Calculations on CuCsCl3 in C2/c with r2SCAN yield a magnetic moment per atom of 0.00 μB/atom.
Calculations on TcMnI6 in P312 (double counting: following, kelvin: 600) with PBEsol+DMFT at 600 K with no U on the anions yield a spectral weight on magnetic ions normalised to the total at the poorer edge of the DMFT energy gap, assigned 0 if there is no gap or a broad band sets it of 16 %.
With HSE06, we obtain for CuLi3O3 in P4_2/mnm a calculated direct gap Eg^dir of 2.71 eV.
With r2SCAN+U, we obtain for RuCrLaNaO6 in P2_1 a mean atomic volume of 11.4 Å³/atom.
Calculations on PtZrLi2 in F-43m with PBE yield a magnetic moment per atom of 0.00 μB/atom.
Calculations on Ni4CuO8 in Cm with r2SCAN yield a calculated direct gap Eg^dir of 0.59 eV.
Calculations on cubic perovskite PaKO3 with HSE06 yield a calculated E_gap of 5.02 eV.
Calculations on InAgF4 in P2_1/c with r2SCAN yield a mean atomic volume of 14.7 Å³/atom.